DFT results

Compound; Space group; Theory; V/N [Å3/atom]
PdNi6Cu3Sn2; P-3m1; GGA-PBEsol; 12.5